DFT results

| Formula | Symmetry | System | Theory | Result |
|---|---|---|---|---|
| MgSe2Zn | P-4m2, No. 115 | [100]–[001] shear strain: +1.5% | PBEsol+D3(BJ) | energy difference ΔE with respect to the unstrained lattice 0.399 meV per atom; shearing stress 0.369 GPa |
| In2AlGaP2Sb2 | Cm | -2.4% biaxial strain in the (010) plane, other dimensions held | GGA-PBEsol | energy difference ΔE with respect to the unstrained lattice 14.49 meV per atom; avg. in-plane stress (+ = tension) -3.786 GPa |